* low-density amorphous InGaZnO$_{4}$ (5.24 g/cm³), Zn atom (bonded to 5 O; 3.91 Å from the defect) at interstitial H (charge +1; as a hydroxyl; nearest metals Ga at 2.5 Å, Zn at 2.5 Å, Zn at 2.9 Å, In at 3.1 Å and In at 3.4 Å): r2SCAN (remark: not checked against measurements; a learned potential made the glass; without the cell's charged background, about 0.2 eV higher per unit of positive charge; with the core hole its sign may differ) initial-state Zn 1s binding-energy shift (relative to its element's mean in the defect-free film) 0.36 eV, initial-state Zn 1s binding-energy shift (relative to the same atom without the defect) -0.07 eV